First-principles data

CaO(100) (Fm-3m) on a SrMg2Bi2(0001) (P-3m1) substrate by r2SCAN+rVV10 → ideal work of separation 0.803 J/m^2, minimum distance across the interface d_min 2.01 angstrom, potential step due to the interface dipole -1.55 eV
Sc5Co2In4 (Pbam) by r2SCAN → bulk modulus B 83 GPa
HfIr3(111) (Pm-3m) on a TaIr3(111) (Pm-3m) substrate by r2SCAN+rVV10 → ideal work of separation 6.54 J/m^2, minimum distance across the interface d_min 2.69 angstrom, V_CPD -0.481 eV
ZrO2(100) (Pca2_1) on an Ag2BaSnS4(001) (I222) substrate by r2SCAN+rVV10 → ideal work of separation 0.647 J/m^2, minimum distance across the interface d_min 2.37 angstrom, potential step due to the interface dipole 0.0836 eV
Ag2BaSnSe4(001) (I222) on an AlN(11-20) (P6_3mc) substrate by r2SCAN+rVV10 → ideal work of separation 0.857 J/m^2, minimum distance across the interface d_min 2.31 angstrom, potential step due to the interface dipole 0.752 eV
HfSe3/In2Se3-tet heterobilayer by r2SCAN+rVV10 → interlayer binding energy per unit area 14.1 meV/Å², d_int 3.54 angstrom, interface dipole barrier -0.0192 eV
C2/m CuAl(001) on Ibam SiSe2(010) by r2SCAN+rVV10 → minimum distance across the interface d_min 2.43 angstrom, potential step due to the interface dipole 0.404 eV
P63/mmc BN(0001) on P4bm Ba2TiSi2O8(100) by r2SCAN+rVV10 → ideal work of separation 0.380 J/m^2, minimum distance across the interface d_min 1.59 angstrom, potential step due to the interface dipole 1.66 eV
TaSi2(10-11) (P6_422) on a WC(10-10) (P-6m2) substrate by r2SCAN+rVV10 → ideal work of separation 4.09 J/m^2, minimum distance across the interface d_min 1.89 angstrom, V_CPD -0.841 eV
Ir(111) (Fm-3m) on a CrB4(001) (Pnnm) substrate by r2SCAN+rVV10 → ideal work of separation 5.28 J/m^2, minimum distance across the interface d_min 2.14 angstrom, V_CPD 0.794 eV
CaNi4P3 (P4/mmm) by r2SCAN → bulk modulus B 145 GPa
Im-3m Nb(110) on Cmc21 Si2N2O(110), fit 2 by r2SCAN+rVV10 → minimum distance across the interface d_min 2.09 angstrom, potential step due to the interface dipole 0.0699 eV